Computed values

[r²SCAN] Al₇GaSb₈ [P3m1], indium replacing aluminum (In_Al) (site 3 of 7), 1 of 21 replaced: lattice parameter along the a axis = 4.360 Å, c = 28.75 Å, mean distance between the dopant and its 4 nearest neighbours = 2.804 Å, relative change in mean atomic volume = 0.724 %